First-principles data

Formula  Space group  System  Theory  Elastic stiffness constant C11 [GPa]  Elastic stiffness constant C12 [GPa]  Elastic stiffness constant C13 [GPa]  Elastic stiffness constant C33 [GPa]  Elastic stiffness constant C44 [GPa]
HfTaW2Ge2  P4mm  on the lattice of HfTaV2Ge2  PET-OMAD-S (machine-learned potential)  315.9  384.1  130.0  471.2  64.32
TaW₄MoAs₆  P3m1, #156  -  PET-MAD-S 1.6 (machine-learned potential)  134.1  157.8  50.62  573.7  14.50
BaPdSe₃  P6₃/mmc, #194  -  MACE-MPA-0 (machine-learned potential)  56.86  50.09  24.91  41.29  -8.99
PbZn₄SSe₄  I4̄m2, #119  -  PET-OMat-S (machine-learned potential)  80.78  22.86  42.87  78.51  -335.2